Q: What does HISS give for the (11-20) surface of RuRh3Co2 (P3m1) (6.6 Å film) (remark: doubtful: it includes the strain energy of another functional's geometry)?
A: The surface energy γ is 1.99 J/m2.

Q: What does DFT (LDA) give for a Mn3C2(0001) slab (R-3c, #167) (thickness t = 8.8 Å) (remark: doubtful: it includes the strain energy of another functional's geometry)?
A: The surface energy γ is 3.16 J/m2.

Q: What does PET-OMat-S (machine-learned potential) give for a MoCo2Al(110) slab (Fm-3m, #225) (thickness t = 6.2 Å)?
A: The surface energy γ is 1.99 J/m2.

Q: What does WC give for the (100) surface of HfTi2N (Cmmm) (11.4 Å film) (remark: doubtful: it includes the strain energy of another functional's geometry)?
A: The surface energy γ is 2.12 J/m2.

Task: estimate the MACE-MPA-0 (machine-learned potential) result for a LaY4Ag(110) slab (P4/mmm, #123) (thickness t = 10.1 Å).
Answer: surface energy γ 0.78 J/m2

Task: estimate the DFT-PBEsol result for the (010) surface of Cd3ZnS3Te (Cm) (10.3 Å film).
Answer: surface energy γ 0.24 J/m2

Task: estimate the DFT-PBEsol result for the (100) surface of CuGe2As3 (Imm2) (5.9 Å film).
Answer: surface energy γ 0.65 J/m2

Task: estimate the MS1 result for a uranium sesquinitride(0001) slab (P-3m1, #164) (thickness t = 5.7 Å) (remark: doubtful: it includes the strain energy of another functional's geometry).
Answer: surface energy γ 1.08 J/m2

Q: What does DFT-PBEsol give for a BeCd2O3(110) slab (Cmc21, #36) (thickness t = 5.0 Å)?
A: The surface energy γ is 1.22 J/m2.

Task: estimate the DFT-HSE06 result for the (100) surface of SrAg2GaS4 (I-42m) (16.8 Å film) (remark: doubtful: it includes the strain energy of another functional's geometry).
Answer: surface energy γ 0.37 J/m2

Task: estimate the SevenNet-l3i5 (machine-learned potential) result for a Zn4Al3(0001) slab (P63/m, #176) (thickness t = 9.2 Å).
Answer: surface energy γ 0.49 J/m2

Task: estimate the PET-OMAD-S (machine-learned potential) result for an ordered In0.25Ga0.25Al0.5P0.5Sb0.5(010) slab (Cm, #8) (thickness t = 8.3 Å).
Answer: surface energy γ 0.49 J/m2

Task: estimate the DFT-HSE06 result for a Sr2LuNbO6(010) slab (P21/c, #14) (thickness t = 8.7 Å).
Answer: surface energy γ 1.15 J/m2

Task: estimate the PET-MAD-S 1.6 (machine-learned potential) result for a K4AgCl5(100) slab (I4, #79) (thickness t = 9.5 Å).
Answer: surface energy γ 0.20 J/m2

Task: estimate the DFT-r2SCAN result for a Cu7Al3(110) slab (C2/m, #12) (thickness t = 7.1 Å) (remark: doubtful: it includes the strain energy of another functional's geometry).
Answer: surface energy γ 1.68 J/m2

Q: What does SevenNet-l3i5 (machine-learned potential) give for the (110) surface of SrZrO3 (C2/c) (11.1 Å film)?
A: The surface energy γ is 1.27 J/m2.